DFT results

At the r2SCAN level, Heusler Co2MnGa shows an elastic shear modulus of 103 GPa and an elastic modulus (E) of 261 GPa.
According to r2SCAN, a (0001) slab of sodium niobium oxide NaNbO2 (P6_3/mmc) (remark: may be polar) has a surface energy of 1.92 J/m2.